Simulation summary

When an O atom (bonded to 2 Ga and 1 Zn; 2.33 Å from the defect) at an O vacancy holding one H (charge +1; as H on metal; the missing O was bonded to 2 Ga and 1 Zn; nearest metals Ga at 1.8 Å, Ga at 2.0 Å, Zn at 2.7 Å, Zn at 2.9 Å and Zn at 3.2 Å) in a-InGaZnO4 obtained at a quenching rate of 3 K ps⁻¹ is calculated with LAK on r²SCAN geometries (remark: such values missed their lab check; a learned potential made the glass; the sign means little, as η is near 1), the quadrupole coupling C_Q of ¹⁷O is -5.12 MHz.